DFT results

| Crystal | System | Theory | Remark | Activation energy for reaction out of the adsorbed state from the Arrhenius equation at 250 °C [eV] | log10 of the rate constant from the adsorbed state in s⁻¹ at 250 °C | log k_b (base 10, backward reaction, s⁻¹) at 250 °C | log10 of the reactive uptake coefficient at 250 °C |
|---|---|---|---|---|---|---|---|
| a-SiO2 with a surface OH coverage of 4.1 per nm² | reaction O-H* + SiH3Me → O-SiH2Me* + H2 (SiH3Me = methylsilane), cell footprint 1.45 nm², gas pressure set to 10 Pa | transition-state theory on ωB97M-V//r2SCAN+rVV10 | r2SCAN+rVV10 missed its lab check on sticking probabilities; one patch of a glass that a learned potential made; the slab has a lower form | 1.61 | -4.7 | -14.2 | -15.7 |